Calculated properties

compound; symmetry; system; theory; remark; result
SrCaNbTiO6; Pmmm; -; PBE; -; DOS near E_F (about ±0.4 eV) 0.212 states/eV per atom
SrHfNb2O8; Cm; -; PBE; doubtful: it includes the strain energy of another functional's geometry; formation energy per atom -2.92 eV atom⁻¹
trigonal HfSTe; P3m1, No. 156; -; LDA (VWN); -; calculated electronic band gap 0.00 eV
tetragonal Ge2Ni2Th; I4/mmm, No. 139; substitutional Sb impurity at the Ge site, under +0.75% of biaxial strain in the (001) plane (on the ordered crystal's own axes), 25% Sb; AM05; -; DOS near E_F (about ±0.4 eV) 0.498 states/eV per atom
rock-salt yttrium nitride; Fm-3m, No. 225; (110) facet, 8.6 Å film; revPBE; doubtful: it includes the strain energy of another functional's geometry; E_surf 2.15 J/m2
InGaAl4N6; Cm; -; MACE-MPA-0 (machine-learned potential); -; formation energy per atom -1.03 eV atom⁻¹
BiSb3Se4Te2; Pm; sheet, 1 layer; PBE+D3(BJ); -; "⟨d_NN⟩ 2.848 Å; distance between the outermost atomic planes 7.246 Å; lattice constant a 4.108 Å; lattice parameter b 7.128 Å"
monoclinic Al2GaN3; Cm, No. 8; neutral Al-on-Ga antisite (site 1 of 2), 36-atom cell, from the pure elements; PBEsol; doubtful: it includes the strain energy of another functional's geometry; E_form -1.87 eV